1. WN2 in P-6m2, (11-20) surface, 7.2 Å film: HSEsol (remark: doubtful: the step to a band edge, which was taken from another method's bands, may not hold here) workfunction 3.91 eV
2. RbMo3Te3 in P6_3/m, Cs-for-Rb substitution, substitution level 1/4: PET-OMat-S (machine-learned potential) ΔE_sub -0.12 eV
3. Au2CuSn3 in P-6m2: MACE-MPA-0 (machine-learned potential) mean atomic volume 22.4 Å3/atom
4. CoAl7 in C2/m: GGA-PBEsol minimum interatomic distance 2.553 Å
5. ScTaB4 in Pmmm, Zr-for-Sc substitution, substitution level 1/4: GGA-PBE (remark: doubtful: it includes the strain energy of another functional's geometry) ΔE_sub 0.13 eV
6. double perovskite cesium silver antimony chloride: PET-OMAD-S (machine-learned potential) ΔHf -1.34 eV per atom
7. Zr2Fe in I4/mcm: WC average DOS within approximately ±0.2 eV of the Fermi level 0.998 states/eV per atom
8. CuSn4 in Ccce: PBE+D3(BJ) mean atomic volume 24.0 Å3/atom
9. monoclinic gallium telluride, two-dimensional crystal, layer count 1: PBE+D4 (remark: doubtful: the k-mesh, or the interpolation on it, may be too coarse) E_vac − E_VBM 4.50 eV [experiment: GaTe (C2/m): ionisation energy 4.95 eV]
10. BaScO2I in Cmcm, neutral O vacancy, 30-atom host supercell, chemical potentials taken from the elemental phases: SevenNet-l3i5 (machine-learned potential) formation enthalpy 4.80 eV
11. rock-salt CaSe in Fm-3m, (001) surface, 11.8 Å film: GGA-PBE (remark: doubtful: it includes the strain energy of another functional's geometry) surface formation energy 0.36 J m⁻²
12. HfNbAlC in P-3m1, neutral antisite Hf on the Nb sublattice, 32-atom host supercell: r²SCAN average DOS within approximately ±0.4 eV of the Fermi level 0.326 states/eV per atom